Computed values

Within r2SCAN+rVV10 with HSE06 band edges, an orthorhombic LaYO3(110)/orthorhombic RbO(011) stack, coincidence cell 3 is found to have a valence band lineup (film measured from the substrate) of -1.39 eV and a conduction band lineup (film measured from the substrate) of 1.46 eV.

a cubic BaSnO3(110)/monoclinic BaTi2O5(10-1) stack was studied in r2SCAN+rVV10 with HSE06 band edges, where its valence band lineup (film measured from the substrate) equals -0.556 eV and its conduction band lineup (film measured from the substrate) equals -1.54 eV.

Within r2SCAN+rVV10 with HSE06 band edges, an orthorhombic Si2N2O(110)/orthorhombic AlGaN2(010) [wurtzite (10-10)] stack is found to have a valence band lineup (film measured from the substrate) of -0.217 eV and a conduction band lineup (film measured from the substrate) of 2.04 eV.

a cubic GaSb(110)/cubic ZrO2(110) stack, coincidence cell 2 was studied in r2SCAN+rVV10 with HSE06 band edges, where its valence band lineup (film measured from the substrate) equals 3.42 eV and its conduction band lineup (film measured from the substrate) equals -0.964 eV.

I41/amd BaCu2O2(001) on Pnma Sb2S3(101), fit 2 was studied in r2SCAN+rVV10 with HSE06 band edges, where its valence band lineup (film measured from the substrate) equals 0.569 eV and its conduction band lineup (film measured from the substrate) equals 1.37 eV.

Within r2SCAN+rVV10 with HSE06 band edges, a tetragonal GdVO4(110)/cubic RbCl(100) stack, coincidence cell 2 (remark: 4f levels left out) is found to have a valence band lineup (film measured from the substrate) of 0.149 eV and a conduction band lineup (film measured from the substrate) of -1.68 eV.

a cubic RbBr(100)/rhombohedral AlF3(01-12) stack was studied in r2SCAN+rVV10 with HSE06 band edges, where its valence band lineup (film measured from the substrate) equals 3.40 eV and its conduction band lineup (film measured from the substrate) equals -1.99 eV.

Within r2SCAN+rVV10 with HSE06 band edges, Pm-3m TlBr(110) on I-42d CuGaS2(101) is found to have a valence band lineup (film measured from the substrate) of -1.34 eV and a conduction band lineup (film measured from the substrate) of -1.67 eV.

a SnSe(010) [Cmcm]/rhombohedral Bi2Te2S(0001) stack was studied in r2SCAN+rVV10 with HSE06 band edges, where its valence band lineup (film measured from the substrate) equals 0.808 eV and its conduction band lineup (film measured from the substrate) equals 1.06 eV.

a tetragonal AgInTe2(001)/monoclinic Al2O3(100) stack was studied in r2SCAN+rVV10 with HSE06 band edges, where its valence band lineup (film measured from the substrate) equals 2.16 eV and its conduction band lineup (film measured from the substrate) equals -3.68 eV.

a hexagonal Li3P(0001)/cubic InP(111)A stack, coincidence cell 2 was studied in r2SCAN+rVV10 with HSE06 band edges, where its valence band lineup (film measured from the substrate) equals 0.225 eV and its conduction band lineup (film measured from the substrate) equals 0.129 eV.

a cubic NaF(100)/cubic BaSnO3(100) stack was studied in r2SCAN+rVV10 with HSE06 band edges, where its valence band lineup (film measured from the substrate) equals -2.62 eV and its conduction band lineup (film measured from the substrate) equals 3.63 eV.